Calculated properties

Formula	Space group	System	Functional	Remark	Result
BaAg4As2	R-3m	-	GGA-PBEsol	-	DOS near E_F (about ±0.2 eV) 0.130 states/eV per atom; Voigt–Reuss–Hill shear modulus 20.17 GPa; VRH-averaged elastic modulus E 55.19 GPa; C11 131.8 GPa; C12 63.05 GPa; C13 38.93 GPa
monoclinic W₇Ru	C2/m	-	r²SCAN	-	DOS near E_F (about ±0.2 eV) 0.688 states/eV per atom
hexagonal MgTi	P6̄m2	-	r²SCAN	-	c-axis resistivity–mean free path product 369.9 10⁻¹⁶ Ω m²
BaGa	R-3m	+3% uniaxial strain along [11-20]	BEEF-vdW	without LO-TO splitting	maximum zone-center phonon frequency (no LO-TO splitting) 188 cm⁻¹
Nb5VIn2	I4/mmm	-	GGA-PBEsol	without LO-TO splitting	maximum zone-center phonon frequency (no LO-TO splitting) 249 cm⁻¹
tetragonal CaNiGe	P4/nmm	-	r²SCAN	-	ΔH_f -0.56 eV per atom
trigonal Al₂BAs₃	P3m1	-	GGA-PBEsol	-	volume 19.8 Å³ per atom
rhombohedral Pb₄CdSe₂Te₃	R3m	-	HISS	-	calculated electronic band gap 1.16 eV
Sr2Ca2Ru4SiGe3	I4mm	-	optB88-vdW	doubtful: it includes the strain energy of another functional's geometry	E_mix (ref. SrCaRu₂Ge₂ and SrCaRu₂Si₂, both P4mm) -3.632 meV/atom
ZrV4Mo3	P4/mmm	-	PET-OMat-S (machine-learned potential)	-	volume 15.3 Å³ per atom
FeNbF6	Fm-3m	-	r²SCAN	-	ΔH_f -2.90 eV per atom
trigonal TaWSe₂Te₂	P3m1	-0.5% (0001) biaxial strain	r²SCAN	-	DOS near E_F (about ±0.2 eV) 0.472 states/eV per atom